Computed values

With ωB97M-V//ωB97X-D3(BJ), we obtain for gaseous SeOCl2 (name: dichlorooxoselenium) (remark: not checked against measurements) a vertical ionization energy of 11.01 eV, an adiabatic ionization energy of 10.73 eV, a vertical electron affinity of 0.92 eV and a negative-ion vertical detachment energy of 4.57 eV.